Simulation summary

With HSE06, we obtain for the (101) surface of MgGeAs2 in I-42d (ending in half a plane of As over Mg, from the bulk band edges) a valence band maximum below the vacuum level of 4.80 eV.
Calculations on Pm on the Li site in Li₆NBr₃ in Ibca (16f site at (0.18, 0.14, 0.69), most favorable growth conditions for the defect) with r2SCAN with HSE06 band edges yield a midgap formation energy of 1.40 eV.
With r2SCAN, we obtain for the (100) surface of LaRuBN in P4/nmm (ending in LaRuBN over LaRuBN) a vacuum work function of 3.13 eV.
With CCSD(T) embedded in RPA+, we obtain for O-vacancy-assisted migration of O-site Cl in θ-Al₂O₃ (charge state +1) (remark: At the highest saddle the closed shell isn't the lowest electronic state; The program warned of gap_may_close; A doubles amplitude reaches 0.18, so one determinant may be a poor start; this method missed its lab check) a migration energy along the [0 1 0] direction of 4.74 eV.